crystal & system & functional & result \\
\hline
second transition state in the aqueous cleavage of the Ge-Ge bond of Ge(OGeH3)2(GeH3)-GeH3 (a cluster model of germanium under its native oxide) by water & 3 further explicit waters, in pure water, associative path; at this point: Ge-Ge breaks & B3LYP-D4/C-PCM & Ge–Ge(leaving group) distance 3.282 Å; imaginary frequency magnitude 64 cm⁻¹ \\
intermediate in the aqueous oxidation of the Ge-Ge bond of Ge(GeH3)(OH)F-GeH3 (a cluster model of germanium) by peracetic acid & 3 further explicit waters, etchant at 1 mol/L, multistep oxidation; at this point: adduct & B3LYP-D4/C-PCM & Ge–Ge(leaving group) distance 2.448 Å \\
intermediate in the aqueous cleavage of the Ge-Ge bond of Ge(OH)-Ge at a corner of a ten-atom cage cut from germanium and capped with H, as on a (111) face (a cluster model of germanium) by F⁻ & 3 further explicit waters, etchant at 1 mol/L, direct path with no adduct; at this point: with the bond broken and a new group on the center & B3LYP-D4/C-PCM & Ge–Ge(leaving group) distance 4.045 Å; new-bond length d(Ge–F) 1.851 Å; angle θ between the newly formed bond and the bond to the leaving group (LG) 177 deg \\
transition state in the aqueous oxidation of the Ge-Ge bond of GeH2(GeH3)-GeH3 (a cluster model of germanium) by H2O2 & 2 further explicit waters, etchant at 1 mol/L, one-step oxidation; at this point: 2 Ge-O bonds form, Ge-Ge breaks and O-O breaks & B3LYP-D4/C-PCM & Ge–Ge(leaving group) distance 2.531 Å; imaginary frequency magnitude 461 cm⁻¹; length of the partially formed Ge-O bond 2.343 Å; angle between the incoming and leaving groups at the reaction center 58 deg \\
third transition state in the aqueous cleavage of the Ge-Ge bond of Ge(GeH3)(OH)2-GeH3 (a cluster model of germanium) by HF & 6 further explicit waters, etchant at 1 mol/L, associative path; at this point: H transfer & B3LYP-D4/C-PCM & Ge–Ge(leaving group) distance 6.166 Å; imaginary frequency magnitude 750 cm⁻¹ \\
transition state in the aqueous oxidation of the Ge-Ge bond of Ge(GeH3)(SiH3)(OH)-GeH3 (a cluster model of SiGe) by H2O2 & 3 further explicit waters, etchant at 1 mol/L, one-step oxidation; at this point: 2 Ge-O bonds form, Ge-Ge breaks and O-O breaks & B3LYP-D4/C-PCM & Ge–Ge(leaving group) distance 2.543 Å; imaginary frequency magnitude 494 cm⁻¹; length of the partially formed Ge-O bond 2.087 Å; angle between the incoming and leaving groups at the reaction center 66 deg \\